Simulation summary

clean Si(001)-(2×1) surface, band of the rock of CH3 bonded to Si (mixed with the wag of SiH2 bonded to C and Ge; 2 modes per cell) at the reacting site after the step SiH3CH3(g) → SiH2CH3* + H* (at the two atoms of one dimer (bare Si and bare Ge)), 2.4 nm² cell by r2SCAN+rVV10 (remark: the product may have lower forms) → harmonic freq. (intensity-weighted avg.) 859 cm⁻¹, ν̃_harm with H replaced by ²H 670 cm⁻¹